Simulation summary

Calculations on gaseous SnF4(NHMe2)⁻ (doublet, anion of: (dimethylamine)tetrafluorotin) with ωB97X-D3(BJ) yield a Hirshfeld spin population on the dimethylamine ligand of 0.01.